| compound | space group | theory | calculated band gap [eV] |
|---|---|---|---|
| BiCoGa$_{2}$La | P4/mmm | hybrid DFT (HSE06) | 0.00 |